DFT results

crystal  symmetry  system  functional  γ$_{surf}$ [J/m^2]
UPt  Cmcm  (001) surface, 7.9 Å film  DFT (PBEsol)  1.70